| Compound | Symmetry | System | Theory | F vacancy migration barrier from a machine-learned potential [eV] | F vacancy migration barrier for 3D diffusion (machine-learning potential) [eV] |
|---|---|---|---|---|---|
| CaCdF4 | P4/mmm | ion: F, by: vacancy | the learned potential PET-MAD (on structures that it relaxed and DFT didn't) | 0.23 | 0.31 |